Calculations on a Cu_Rh center in BaRhPt2Ga4 (R-3m, #166) (on 1 of 4 sublattice sites) with PET-OMAD-S (machine-learned potential) yield a substitution energy of 1.12 eV.
Calculations on YNbSi (I4/mmm, #139) with HSE06 hybrid DFT yield a theoretical band gap of 0.00 eV.
With DFT-LDA, we obtain for a (100) slab of K2CdSiTe4 (thickness: approx. 13 Å, indexing: ordered cell) an ionisation energy of 5.34 eV.
Calculations on a sheet of HfZr2S3Se3 (R3) (1 layer) with HSE06+D3 yield a theoretical direct gap Eg,dir of 2.186 eV and a hole conductivity effective mass (directional harmonic mean) of 0.222 mₑ.
Calculations on the (11-20) surface of BaSnO3 (R-3) (5.7 Å film) with HSE06 hybrid DFT yield an average nearest-neighbor distance ⟨dNN⟩ of 2.101 Å, a z_max − z_min of the slab's atomic positions of 5.047 Å and a shortest interatomic contact of 1.945 Å.
Calculations on the (100) facet of NaLiTe (P4/nmm, #129) (11.2 Å thick layer) with rMS-RPBEl yield an ionisation energy of 4.61 eV.
With r2SCAN meta-GGA, we obtain for Ga5Al3Sb8 (Cm) an enthalpy of formation of -0.24 eV per atom.
With DFT (PBEsol), we obtain for the (11-20) facet of ScAuIn (P-6m2, #187) (11.6 Å thick layer) a surface energy γ of 1.33 J m⁻².
With rev-vdW-DF2, we obtain for Si3GeS4Se4 (P1) an enthalpy of formation of -0.50 eV per atom.
Calculations on a V_Mg[0] center in Sr2MgCu3As4 (P-4m2, #115) (40-atom supercell, referenced to the pure elements) with r2SCAN+SOC (remark: doubtful: it includes the strain energy of another functional's geometry) yield a formation enthalpy of 1.81 eV.
With DFT-LDA, we obtain for HfRhP (P31m, #157) a DOS within ~0.4 eV of EF of 0.479 states/eV per atom.
With HSE06 hybrid DFT, we obtain for rock-salt ScS a DOS within ~0.4 eV of EF of 0.439 states/eV per atom.
With r2SCAN meta-GGA, we obtain for a Ge_P[0] center in NaGeP (P3m1, #156) (72 atoms per supercell) a M_tot per cell of 1 μ_B and a highest spin moment of any atom of 0.130 μ_B.
With HSE06 hybrid DFT, we obtain for a Bi_Si center in HfPdSi (Pnma, #62) (on 1 of 8 sublattice sites) a theoretical gap between the highest occupied and lowest unoccupied levels of 0.000 eV.
With DFT (PBEsol), we obtain for Cd4OSe2S (Pc, #7) an enthalpy of formation of -0.67 eV per atom.
With HSE06 hybrid DFT, we obtain for the (11-20) surface of Ti3Pt2NiGe3 (P3m1) (6.2 Å film) an electron work function of 4.27 eV.
Calculations on Mg2Cd2Hg4Te7Se (I4mm, #107) with r2SCAN meta-GGA yield a V/N of 27.6 Å^3/atom.
Calculations on Sb4SiSe2S6 (R3m, #160) with MN15-L yield a strong-absorption onset (α = 10 μm⁻¹) of 2.082 eV, a 589 nm reflectivity of 33.72 %, an index of refraction at 589 nm of 3.701, an Im(ñ) at 589 nm of 0.486, an index of refraction at 193 nm of 1.578 and an Im(ñ) at 193 nm of 2.086.
With vdW-DF2, we obtain for the (100) surface of Ga2BN3 (Imm2) (5.9 Å film) an ionisation energy of 5.72 eV.
With PET-OMAD-S (machine-learned potential), we obtain for ZrTiSe2Te2 (Pm, #6) (remark: doubtful: it includes the strain energy of another functional's geometry) an enthalpy of formation of -1.00 eV per atom.
Calculations on the (100) facet of AuCu2SiS4 (I-42m, #121) (5.4 Å thick layer) with HSE06 hybrid DFT yield a theoretical band gap of 0.00 eV.
Calculations on a Ca_Y center in Y2Mo2O7 (Fd-3m, #227) (on 1 of 8 sublattice sites) with DFT (PBEsol) yield a substitution energy of 0.81 eV.
With r2SCAN meta-GGA, we obtain for H substituting for O (6-fold site) in Ca6SnO8 (Fm-3m) (1 in 16) a substitution energy of 6.89 eV.
Calculations on a (001) slab of SrNi2Ga2 (slab thickness of about 9 Å, indexed in the ordered cell, Ni atoms nearest the surface replaced with Pt) with HSE06 hybrid DFT yield an electron work function of 3.74 eV.
With rev-vdW-DF2, we obtain for a neutral W vacancy (next to 2 S and 4 Se) in TaW3SSe7 (Cm) (24-atom cell, from the pure elements) (remark: doubtful: it includes the strain energy of another functional's geometry) a formation enthalpy of 4.56 eV.
Calculations on the (100) facet of Cu7Al3 (C2/m, #12) (6.4 Å thick layer) with HSE06 hybrid DFT (remark: doubtful) yield a DOS within ~0.2 eV of EF of 0.327 states/eV per atom.
Calculations on the (110) facet of Ru2AuAl3 (P4/mmm, #123) (8.7 Å thick layer) with MS0 yield a DOS within ~0.2 eV of EF of 0.345 states/eV per atom.
Calculations on the (0001) facet of BaPb3 (R-3m, #166) (22.6 Å thick layer) with optB88-vdW yield a DOS within ~0.2 eV of EF of 0.485 states/eV per atom.
When LiFeO2 (I41/amd) is measured, the ordered moment is 4.5 μB (tetragonal, for Fe, 77 K). With r2SCAN+rVV10, we obtain for gamma-LiFeO2 (I41/amd, #141) a DOS within ~0.2 eV of EF of 0.086 states/eV per atom, a spin polarization near EF of -3.84 % and a highest spin moment of any atom of 4.141 μ_B.
With vdW-DF2, we obtain for a neutral C vacancy (next to 3 Nb and 3 Ta) in Ta4NbV3C4 (P3m1) (48-atom cell, from the pure elements) (remark: doubtful: it includes the strain energy of another functional's geometry) a formation enthalpy of 2.32 eV.
With r2SCAN meta-GGA, we obtain for SrZn (Pnma, #62) a length of lattice vector a of 8.839 Å, a lattice constant b of 4.575 Å, a unit cell dimension c of 6.220 Å, a crystal density of 4.040 g/cc, an average nearest-neighbor distance ⟨dNN⟩ of 2.927 Å and a shortest interatomic contact of 2.571 Å.
Calculations on a sheet of MnSeF (P3m1) (2 layers) with r2SCAN+rVV10 yield an average nearest-neighbor distance ⟨dNN⟩ of 2.277 Å, an out-of-plane distance between the outermost atoms of 7.888 Å and a mean spacing of neighbouring layers of 5.351 Å.